DFT results

[GW (G0W0@HSE06)] orthorhombic germanium selenide: calculated VBM–CBM gap = 1.3 eV; vs experiment: band gap = 1.1 eV (orthorhombic distorted rocksalt)
[HSEsol] Ca2WO5 (C2), (001) surface, 5.4 Å film: calculated VBM–CBM gap = 4.8 eV
[r²SCAN+SOC] Ta2NbWC4 (P4mm), (110) surface, 6.6 Å film: calculated VBM–CBM gap = 0.0 eV
[PBEsol+SOC] Ti2VSi2 (P4/mbm): calculated VBM–CBM gap = 0.0 eV